Computed values

rVV10 gives a neutral S vacancy (site 1 of 2) in Pb4S2SeTe (Pm) (32-atom cell) a calculated E_LUMO − E_HOMO of 0.164 eV.
HISS predicts that the neutral bismuth self-interstitial (Bi_{i}) in FeBi2F8 (C2/m) (33-atom simulation cell) has a calculated E_LUMO − E_HOMO of 1.372 eV, a total spin magnetic moment of the cell of 13 Bohr magnetons and a largest local spin magnetic moment μ_spin of 3.635 Bohr magnetons.
HSE06 predicts that substitutional arsenic on the mercury site (As_{Hg}) in cinnabar (HgS) (P3_221) (dopant: As, 16.7%) has a calculated E_LUMO − E_HOMO of 0.000 eV.
LDA predicts that HfTi3Zn4 (P4/mmm) has a calculated E_LUMO − E_HOMO of 0.000 eV.
vdW-DF2 predicts that substitutional chlorine on the oxygen site (Cl_{O}) in Ba2FeNbO6 (Fm-3m) (1 in every 24 substituted) (remark: not the ground state) has a calculated E_LUMO − E_HOMO of 0.000 eV.
DD-RSH-CAM gives a neutral H interstitial in BaRhO6I (P312) (27-atom cell) a calculated E_LUMO − E_HOMO of 2.687 eV, a total spin magnetic moment of the cell of 1 Bohr magnetons and a largest local spin magnetic moment μ_spin of 0.212 Bohr magnetons.
DSH gives substitutional phosphorus on the selenium site (P_{Se}) in wurtzite MgSe (P6_3mc) (1 in every 24 substituted) a calculated E_LUMO − E_HOMO of 2.359 eV, a total spin magnetic moment of the cell of 1 Bohr magnetons and a largest local spin magnetic moment μ_spin of 0.312 Bohr magnetons.
r2SCAN+SOC predicts that RuAl2 (I4/mmm) has a calculated E_LUMO − E_HOMO of 0.000 eV.
HSE06 predicts that substitutional antimony on the tellurium site (Sb_{Te}) (site 2 of 2) in Cd3SeTe2 (P6_3mc) (1 in every 12 substituted) has a calculated E_LUMO − E_HOMO of 0.000 eV.
PBEsol predicts that substitutional beryllium on the ruthenium site (Be_{Ru}) in B20 RuGe (P2_13) (dopant: Be, 6.25%) has a calculated E_LUMO − E_HOMO of 0.037 eV.
HSE06+D3(BJ) predicts that a neutral Se vacancy (site 4 of 6) in HfPt3S2Se6 (Cm) (24-atom cell) has a calculated E_LUMO − E_HOMO of 0.171 eV.
HSE06 predicts that KInH (R-3m) has a calculated E_LUMO − E_HOMO of 0.000 eV.
DD-RSH-CAM predicts that substitutional fluorine on the oxygen site (F_{O}) (5-fold site) in RbLiCrO4 (P31c) (dopant: F, 4.17%) has a calculated E_LUMO − E_HOMO of 6.441 eV, a total spin magnetic moment of the cell of 1 Bohr magnetons and a largest local spin magnetic moment μ_spin of 1.131 Bohr magnetons.
HSE06 predicts that substitutional ruthenium on the tin site (Ru_{Sn}) in Cd2SnO4 (Pbam) (1 in every 4 substituted) has a calculated E_LUMO − E_HOMO of 1.371 eV and a total spin magnetic moment of the cell of 2 Bohr magnetons.
vdW-DF3-opt2 predicts that Ga4Al2P3Sb3 (P3m1) has a calculated E_LUMO − E_HOMO of 0.000 eV.
HSE06 predicts that substitutional ruthenium on the aluminum site (Ru_{Al}) in 2H-CuAlO2 (dopant: Ru, 12.5%) has a calculated E_LUMO − E_HOMO of 1.853 eV, a total spin magnetic moment of the cell of 1 Bohr magnetons and a largest local spin magnetic moment μ_spin of 0.858 Bohr magnetons.
HSE06 gives the neutral cadmium self-interstitial (Cd_{i}) in Lu4PtCd (F-43m) (24-atom simulation cell) (remark: doubtful: the moment doesn't fit the electron count, so bands are partly filled on this k-mesh) a calculated E_LUMO − E_HOMO of 0.000 eV, a total spin magnetic moment of the cell of 2.25 Bohr magnetons and a largest local spin magnetic moment μ_spin of 0.084 Bohr magnetons.
rVV10 predicts that substitutional beryllium on the tin site (Be_{Sn}) in CdI2-type SnSe2 (1 in every 9 substituted) has a calculated E_LUMO − E_HOMO of 0.000 eV.
r2SCAN predicts that substitutional sulfur on the oxygen site (S_{O}) (site 12 of 13) in Ta3V3O13 (Cm) (1 in every 26 substituted) (remark: doubtful: the cells may differ in a second way, such as a distortion that only some of them made, so their differences needn't come from the stated change) has a calculated E_LUMO − E_HOMO of 0.409 eV.
TM gives substitutional sulfur on the phosphorus site (S_{P}) (site 1 of 3) in Al2B6N5P3 (P3m1) (dopant: S, 8.33%) a calculated E_LUMO − E_HOMO of 0.000 eV.
OFR2 gives In7FeP8 (P-4m2) (far pair) (remark: doubtful: the moment doesn't fit the electron count, so bands are partly filled on this k-mesh) a calculated E_LUMO − E_HOMO of 0.000 eV.
LDA (VWN) predicts that substitutional antimony on the titanium site (Sb_{Ti}) in TiS2 (I4_1/amd) (1 in every 8 substituted) has a calculated E_LUMO − E_HOMO of 0.000 eV.
MS2 predicts that substitutional cobalt on the silicon site (Co_{Si}) (site 2 of 7) in Ge7Si7C2 (P1) (1 in every 14 substituted) has a calculated E_LUMO − E_HOMO of 0.000 eV.
HSE06 gives a neutral indium-site vacancy (V_{In}) (site 3 of 4) in In7NP6 (Imm2) (28-atom simulation cell) (remark: doubtful: the moment doesn't fit the electron count, so bands are partly filled on this k-mesh) a calculated E_LUMO − E_HOMO of 0.000 eV, a total spin magnetic moment of the cell of 2 Bohr magnetons and a largest local spin magnetic moment μ_spin of 0.841 Bohr magnetons.